Computed values

r2SCAN+rVV10 gives one Ga adatom on free-standing monolayer 1H-MoS2 with one Mo replaced by Re (remark: not checked against measurements) a barrier to pass through the sheet from where it lands of 4.00 eV.
ωB97M-V/SMD//B3LYP-D4 with no outer waters gives [VO(HPO4)(H2O)4](aq) (distorted octahedral, doublet, ligand bound by 1 phosphoryl O, protonated at phosphoryl O; ligand, in any protonation state: phosphate) a HOMO energy of -9.696 eV, a LUMO energy (may be a diffuse state) of 0.291 eV, a continuum solvation energy of -269.3 kJ/mol and a dipole moment of 21.01 D.
HSE06-D3//r2SCAN+rVV10 gives CO on AlN(10-10) capped by one F per surface Al and one H per surface N (adsorbed as the whole molecule, 1.08 per square nanometre) (remark: not checked against measurements) an adsorption energy (negative if bound) of -0.28 eV.
rev-vdW-DF2 gives bond cleavage in CH3CH(CH3)OH* to yield CH3CH(CH3)O* and H* on Rh(111) with an acetylacetonate adlayer of 1.9 ligands nm⁻² (1.57 nm² cell, acac: acetylacetonate) (remark: this method missed its lab check on clean surfaces' barriers; the barrier may be too high, as the path starts above the reactants' lowest state; the clean surface's cell may differ in width) an energy of the transition state less that on the clean surface, both relative to the gas of 0.05 eV.
r2SCAN meta-GGA predicts that an Co atom dissolved interstitially in amorphous MgAl2O4 (charge state q = +1, arithmetic mean over cells) (remark: a learned potential made the glass) has a Bader charge of Co (at the start of migration) of 0.71 e, a net spin moment (at the start of migration) of 2 μB, a distance from Co to its nearest atom (at the start of migration) of 2.02 Å and a strain energy of the glass (at the start of migration) of 0.77 eV.
HSE06 ΔSCF on r2SCAN+rVV10 geometries gives a Mo atom (bonded to 2 O and 2 Cl, and to Ge of the surface) of intact adsorbed MoO2Cl2 on buckled-dimer Si0.5Ge0.5(100)p(2×2) surface without adsorbates (0.82 nm⁻² coverage) (remark: not checked against measurements; one random arrangement of the alloy; at best metastable, as a reacted form is lower; less sure, as electrons probably drifted into a level that the hole pulls down; less sure for a transition metal in a compound) a core-level Mo 3d5/2 binding-energy shift (relative to Mo bonded to 2 O and 2 Cl in gaseous MoO2Cl2) of -4.29 eV.
DD-r2SCAN gives a defect pair of a lithium interstitial defect and a vacancy (Li_i–Va_Si) in Si (most stable geometry for each charge state) (remark: the spin is unsure) a relaxation volume (charge +1, Fermi level at the valence band top) of 6.3 Å³, a relaxation volume (charge +1, Fermi level at the conduction band bottom) of 3.6 Å³, a slope of the formation energy with tensile biaxial strain in the (001) plane (charge +1, Fermi level at the valence band top) of -50 meV/%, a slope of the formation energy with tensile strain under uniaxial stress along [110] (charge +1, Fermi level at the valence band top, minimum over orientations) of -59 meV/% and a slope of the formation energy with tensile strain under uniaxial stress along [110] (charge +1, Fermi level at the valence band top, maximum over orientations) of 12 meV/%.
DD-r2SCAN predicts that a defect pair of a vacant zinc site and a silver substitutional on zinc (Va_Zn–Ag_Zn) in ZnO (overall spin moment 0 μB when the defect charge is -1, 1 μB when it is -2) has a transition level above valence band (-1/-2) of 1.45 eV and a transition level below conduction band (-1/-2) of 1.89 eV.
rev-vdW-DF2 predicts that the reaction SiH3Cl* → SiH2Cl* + H* on Si/Ti-terminated Ti5Si3(0001) (remark: this method missed its lab check; the saddle has no imaginary mode on a rigid slab; the program warned about an electronic state; the barrier may be too low, as DFT didn't follow the whole path; it probably has a faster way to split) has an energy of the transition state relative to the gas-phase reactant of -2.31 eV.
r2SCAN+rVV10 gives the reaction F* + SiMe3* → SiMe3F (ligand's removal by a reducing agent's fragment; following SiMe3F → SiMe3* + F*; the grafted Si is bonded to three Ru of the surface) on clean ruthenium (0001) surface (periodic surface cell, 1.01 nm²) a zero-point correction to the reaction energy (to the separated products) of 0.05 eV.
LAK on r2SCAN geometries predicts that a Ga atom (bonded to 5 O; 3.89 Å from the defect) at interstitial H (charge -1; as H on metal; nearest metals Ga at 1.7 Å, In at 2.1 Å, Zn at 3.5 Å, Ga at 3.6 Å and Ga at 3.8 Å) in amorphous In-Ga-Zn-O (In:Ga:Zn = 1:2:1) (remark: such values missed their lab check; a learned potential made the glass; usually not the lowest form at this charge; includes a lasting rearrangement of the glass; the sign means little, as η is near 1) has a quadrupole coupling C_Q of ⁷¹Ga of -9.6 MHz.
RPBE on r2SCAN geometries gives vacancy-mediated migration of platinum in VN [P-6m2, no. 187] (at a V lattice site with a paired V vacancy, rich limits bounded by the pure elements or by spontaneously forming vacancies, no competing compounds included) (remark: the same calculation in r2SCAN missed its lab check; a structure wasn't relaxed in its final electronic state; diffusion in real samples may be far faster) an activation energy of diffusion with equilibrium vacancies (V-rich) of 5.96 eV and an activation energy of diffusion with equilibrium vacancies (N-rich) of 4.02 eV.
ωB97M-V/C-PCM//B3LYP-D4 gives the breaking of the In-As bond in a cluster model of InAs, In(OH)2(H2O)-AsH2, on reaction with HF in the aqueous phase (6 additional explicit waters, etchant concentration 1 mol/L, via initial coordination of the entering group to the metal) (remark: this method missed its lab check; the metal has fewer neighbors than in many solids, so may react far more easily than its film; the metal may hold too few waters; ωB97M-V's barriers on metals are below measured ones) a Gibbs energy barrier at 25 °C (largest rise from the reactants or any minimum reached first, even off the path) of 114.5 kJ/mol and a log10 of the Eyring rate per bond in s⁻¹ (25 °C, 1 mol/L of etchant) of -7.3.
r2SCAN+rVV10 gives a 2-atom Pd cluster on TiN(111), with a full layer of O in the places of the next N (lowest flat-lying form) (remark: an idealized termination) a shortest Pd-Pd distance within the cluster of 2.70 Å, a shortest distance to a surface O atom of 2.14 Å, a net Bader charge on the cluster of 0.58 e, a net Hirshfeld spin moment on the cluster of 0.0 μB and an adhesion energy against the free cluster frozen in this shape (positive if bound) of 2.57 eV.
r2SCAN+rVV10 gives initially clean bixbyite Y2O3(111) with 0.5 O atoms per nm² each replaced by 2 Br (1.94 nm^2 surface supercell) a mean Bader charge (added Br bonded to 3 Y) of -0.77 e and a mean Br-Y bond length (added Br bonded to 3 Y) of 3.000 Å.
HSE06 hybrid DFT predicts that Zn on In's site in bixbyite In2O3 [Ia-3] (on the In site with 6 O neighbours at a mean 2.19 Å, net spin 2 μB at charge +1 and 1 μB at charge 0) (remark: the same atoms are lower as another defect; such values missed their lab check) has an emission width at 0 K (electron capture at charge +1) of 0.46 eV.